Calculated properties

clean (110) facet of Cu, reaction [C6H5N]H* + Hf(NMe2)4 → [C6H5N]Hf(NMe2)3* + HNMe2 (Hf(NMe2)4 = tetrakis(dimethylamido)hafnium) at a full inhibitor layer of aniline (bound by aniline → C6H6N* + ½ H2; 3.7 per nm²), less one molecule per cell,, at a gas pressure of 10 Pa, in a 1.08 nm² simulation cell | transition-state theory on r²SCAN+rVV10 (remark: not checked against measurements; with estimated vibrations) | log10 of the prefactor of the reaction from the adsorbed state in s⁻¹ (250 °C): 13.1 | log10 of the rate constant of the reaction from the adsorbed state in s⁻¹ (250 °C): 2.2
methylated amorphous SiO2 with 2.8 Si-CH3/nm² and 1.4 OH/nm² (model of SiOCH), reaction O-H* + CCTBA → O-Co2(CO)6(C6H10·H)* (CCTBA = dicobalt hexacarbonyl tert-butylacetylene), at a gas pressure of 10 Pa, in a 1.45 nm² simulation cell | transition-state theory on ωB97M-V//r²SCAN+rVV10 (remark: r2SCAN+rVV10 missed its lab check on sticking probabilities; a lower path may exist; its electronic state is in doubt; one patch of a glass that a learned potential made; the slab may have a lower form; with estimated vibrations) | log10 of the rate constant of the reaction from the adsorbed state in s⁻¹ (250 °C): -12.7
non-crystalline HfO2 with 6.7 surface OH groups per square nanometer, bis(ethylbenzene)molybdenum adsorbed, simulation cell cross-section 1.19 nm² | transition-state theory on optB88-vdW//r²SCAN+rVV10 (remark: not checked against measurements; crowded by its periodic images; one patch of a glass that a learned potential made) | Arrhenius activation energy of molecular desorption (250 °C): 1.40 eV | log10 of the rate constant of molecular desorption in s⁻¹ (150 °C): 1.1 | log10 of the rate constant of molecular desorption in s⁻¹ (250 °C): 4.3 | log10 of the rate constant of molecular desorption in s⁻¹ (350 °C): 6.5 | log10 of the rate constant of molecular desorption in s⁻¹ (450 °C): 8.0
clean (110) facet of W, (cyclopentadienyl)trimethoxohafnium adsorbed on a full inhibitor layer of aniline (bound by aniline → C6H6N* + ½ H2; 2.7 per nm²), simulation cell cross-section 1.48 nm² | r²SCAN+rVV10 (remark: not checked against measurements) | molecular adsorption energy (negative if bound): -0.92 eV
Si-OH/Ge-H-terminated Si0.5Ge0.5(100), every dimer having OH on its Si and H on its Ge, on alternate sides of the row, reaction Ge-H* + Ru(tmm)(CO)3 → Ge-Ru(CO)3(tmm·H)* (Ru(tmm)(CO)3 = tricarbonyl(trimethylenemethane)ruthenium) at a full inhibitor layer of (dimethylamino)trimethylsilane (bound by SiMe3(NMe2) + H* → SiC3H9* + C2H7N; 3.3 per nm²), at a gas pressure of 10 Pa, in a 1.22 nm² simulation cell | transition-state theory on optB88-vdW//r²SCAN+rVV10 (remark: not checked against measurements; a structure isn't fully relaxed; from a constrained structure, not a true saddle; one random arrangement of the alloy; with estimated vibrations) | Arrhenius activation energy of the reaction from the adsorbed state (250 °C): 4.71 eV | log10 of the rate constant of the reaction from the adsorbed state in s⁻¹ (250 °C): -32.5 | log10 of the reaction probability per collision (250 °C): -45.1
bare (100) face of TiN, reaction Ru(EtCp)2 → C14H17Ru* + H* (by C-H scission, on the surface's metal atoms; Ru(EtCp)2 = bis(ethylcyclopentadienyl)ruthenium) at a full inhibitor layer of CF3C2H4SH (bound by CF3C2H4SH → C3H4SF3* + ½ H2; 5.6 per nm²), at a gas pressure of 10 Pa, in a 1.78 nm² simulation cell | transition-state theory on rev-vdW-DF2//r²SCAN+rVV10 (remark: not checked against measurements; from a constrained structure, not a true saddle; with estimated vibrations) | Arrhenius activation energy of the reaction from the adsorbed state (250 °C): 6.82 eV | log10 of the rate constant of the reaction from the adsorbed state in s⁻¹ (250 °C): -52.2 | log10 of the reaction probability per collision (250 °C): -65.4
clean distorted cubic-phase TaN(100), reaction [C4H9O3P]H* + HfCl4 → [C4H9O3P]HfCl3* + HCl at a full inhibitor layer of butylphosphonic acid (bound by BuPO3H2 → PC4H10O3* + ½ H2; 5.2 per nm²), less one molecule per cell,, simulation cell cross-section 1.54 nm² | rev-vdW-DF2//r²SCAN+rVV10 (remark: not checked against measurements; its electronic state is in doubt; the ideal slab's distortion is peculiar to this cell; the reference layer relaxed to a lower form) | reaction energy (from the separated reactants to the separated products): 0.78 eV
clean (111) facet of Rh, reaction [C4H9S]* + Hf(NMe2)4 → NMe2* + [C4H9S]Hf(NMe2)3 (Hf(NMe2)4 = tetrakis(dimethylamido)hafnium) at a full inhibitor layer of butanethiol (bound by BuSH → C4H9S* + ½ H2; 7.0 per nm²), simulation cell cross-section 0.99 nm² | r²SCAN+rVV10 (remark: not checked against measurements; a surface atom is drawn up, over an unknown barrier; an inhibitor lifts off the surface, over an unknown barrier; from a constrained structure, not a true saddle; r2SCAN+rVV10's magnetism here may be an artefact) | transition-state energy (relative to the separated reactants): 3.30 eV | activation barrier (from the adsorbed state): 3.83 eV
amorphous Al2O3 with adsorbed O-Co(CO)2* (OH density 7.2 per nm²) from the reaction of CpCo(CO)2 with O-H* that releases cyclopentadiene, reaction Co(CO)2* + H2 → Co(CO)(H2)* + CO (with the co-reactant's H-H bond parted), simulation cell cross-section 1.11 nm² | r²SCAN+rVV10 (remark: one patch of a glass that a learned potential made; the slab has a lower form) | length of the new Co-H bond in the product: 1.44 Å
clean (0001) facet of Ru, reaction HfCl4 → HfCl3* + Cl* at a full inhibitor layer of acetone (bound by acetone → C3H5O* + ½ H2; 4.4 per nm²), less one molecule per cell,, simulation cell cross-section 1.57 nm² | rev-vdW-DF2//r²SCAN+rVV10 (remark: not checked against measurements; from a constrained structure, not a true saddle; the inhibitors move aside, over an unknown barrier) | transition-state energy (relative to the separated reactants): -1.17 eV | shift of the transition-state energy by the inhibitor (inhibited less uninhibited surface, each at its best site): 1.15 eV
Cu2O(100) with 5.6 bridging OH per nm² (a model of copper's native oxide), carrying the product of O-H* + Mo(NtBu)2(NMe2)2 → O-Mo(NtBu)2(NMe2)* + HNMe2, H2 adsorbed, at a gas pressure of 10 Pa, in a 1.43 nm² simulation cell | transition-state theory on HSE06-D3(BJ)//r²SCAN+rVV10 (remark: not checked against measurements) | log10 of the equilibrium fractional coverage by the intact molecule, ignoring reactions (250 °C): -7.7
bare C54-TiSi2(001) slab, reaction Ru(EtCp)(dmpd) → C14H19Ru* + H* (by C-H scission; Ru(EtCp)(dmpd) = (2,4-dimethylpentadienyl)(ethylcyclopentadienyl)ruthenium), at a gas pressure of 10 Pa, in a 1.57 nm² simulation cell | transition-state theory on rev-vdW-DF2//r²SCAN+rVV10 (remark: this method missed its lab check on sticking probabilities; a higher saddle may lie on the way; its electronic state is in doubt; other bonds change too; the adsorbed molecule has a nearly broken bond; the slab has a lower form; with estimated vibrations) | log10 of the net rate per site in s⁻¹, ignoring competing reactions (150 °C): 4.1 | log10 of the net rate per site in s⁻¹, ignoring competing reactions (250 °C): 4.1 | log10 of the net rate per site in s⁻¹, ignoring competing reactions (350 °C): 4.1 | log10 of the net rate per site in s⁻¹, ignoring competing reactions (450 °C): 4.1
wz-CoO(0001) with 5.7 bridging OH nm⁻², as a model of the native oxide on cobalt, reaction Mo(C6H6)2 → Mo(C6H6)* + C6H6, simulation cell cross-section 1.40 nm² | optB88-vdW//r²SCAN+rVV10 (remark: not checked against measurements; this method nearly closes the oxide's gap) | desorption energy of the gaseous product: 0.06 eV
clean NiSi(010) facet (space group No. 62 in the Pnma setting, shortest lattice vector b), bis(cyclopentadienyl)ruthenium adsorbed, at a gas pressure of 10 Pa, in a 1.13 nm² simulation cell | transition-state theory on r²SCAN+rVV10 (remark: not checked against measurements; the adsorbed molecule has a nearly broken bond; the slab has a lower form) | log10 of the equilibrium fractional coverage by the intact molecule, ignoring reactions (250 °C): 0.0
bare Cu(111) surface against an AlN(0001) surface with mixed NH2/NH3 termination, three NH2 for every NH3 on the top Al atoms, initial uptake of dimethylbis(methylcyclopentadienyl)hafnium with no inhibitor, under 10 Pa of precursor | transition-state theory on rev-vdW-DF2//r²SCAN+rVV10 (no better than guessing on published processes) (remark: this method missed its lab check on sticking probabilities; first steps on ideal surfaces, not a film's selectivity; the limits are for a further step that takes 1 s or no time; this approach missed its lab check on selectivity; uptake on AlN is rough; uptake on Cu(111) may be too high) | lower limit of log10 of the uptake rate on Cu(111) over that on AlN (150 °C): 13.8 | lower limit of log10 of the uptake rate on Cu(111) over that on AlN (250 °C): 11.4 | lower limit of log10 of the uptake rate on Cu(111) over that on AlN (350 °C): 9.9 | upper limit of log10 of the uptake rate on Cu(111) over that on AlN (150 °C): 23.3 | upper limit of log10 of the uptake rate on Cu(111) over that on AlN (250 °C): 18.8 | upper limit of log10 of the uptake rate on Cu(111) over that on AlN (350 °C): 15.7
hydroxylated monoclinic ZrO2(-111) with 4.5 bridging OH nm⁻², reaction O-H* + Ru(C6H6)(chd) → O-Ru(chd)(C6H6·H)* (Ru(C6H6)(chd) = (benzene)(1,3-cyclohexadiene)ruthenium), at a gas pressure of 10 Pa, in a 1.33 nm² simulation cell | transition-state theory on rev-vdW-DF2//r²SCAN+rVV10 (remark: this method missed its lab check on sticking probabilities; a higher saddle may lie on the way; a lower path may exist; with estimated vibrations) | log10 of the rate constant of the reaction from the adsorbed state in s⁻¹ (250 °C): -8.3
Si(100)-2×1 fully covered by H–Si–Si–NH2 dimers with the same orientation along the row, tricarbonyl(2,3-dimethylbutadiene)ruthenium adsorbed, at a gas pressure of 10 Pa, in a 1.18 nm² simulation cell | transition-state theory on HSE06-D3(BJ)//r²SCAN+rVV10 (remark: not checked against measurements) | log10 of the equilibrium fractional coverage by the intact molecule, ignoring reactions (250 °C): -8.2
bare Co(0001), reaction CoCp2 → C10H9Co* + H* (by C-H scission; CoCp2 = bis(cyclopentadienyl)cobalt) at a full inhibitor layer of butanethiol (bound by BuSH → C4H9S* + ½ H2; 6.1 per nm²), 1.47 nm² cell, gas at 10 Pa | transition-state theory on r²SCAN+rVV10 (remark: not checked against measurements; a surface atom is drawn up, over an unknown barrier; from a constrained structure, not a true saddle; its electronic state is in doubt; with estimated vibrations) | log10 of the prefactor of the reaction from the adsorbed state in s⁻¹ (250 °C): 11.2 | log10 of the rate constant of the reaction from the adsorbed state in s⁻¹ (250 °C): -41.4